First-principles data

## Zr4CoCu3 in Pmm2, neutral vacancy on the Zr sublattice (V(Zr)) (next to 7 Cu), 32-site supercell
HSE06 results
DOS near E_F (about ±0.4 eV): 0.702 states/eV per atom

## Li2ZnSi in P-3m1
WC results
DOS near E_F (about ±0.4 eV): 0.077 states/eV per atom

## Cd2SeTe in P4/nmm
MS1 results
DOS near E_F (about ±0.4 eV): 0.307 states/eV per atom

## PdTeI in P42/mmc
LDA results
remark: doubtful
DOS near E_F (about ±0.4 eV): 0.425 states/eV per atom

## NbRh in P4/mmm, Cu substituting for Rh, 1 in 16
r2SCAN results
DOS near E_F (about ±0.4 eV): 0.823 states/eV per atom

## Mn3GaVSe8 in R3m, neutral Se vacancy (next to 1 Ga and 3 Mn), 26-atom cell
LDA results
DOS near E_F (about ±0.4 eV): 0.530 states/eV per atom
spin polarization ratio near the Fermi energy: 55.78 %
net μ_spin per cell: 25.61 Bohr magnetons
highest spin moment of any atom: 4.027 Bohr magnetons

## GeS (germanium monosulfide) in Amm2
HSE06 results
DOS near E_F (about ±0.4 eV): 0.039 states/eV per atom

## Cu2CdPbTe4 in Fmm2
MS0 results
DOS near E_F (about ±0.4 eV): 0.306 states/eV per atom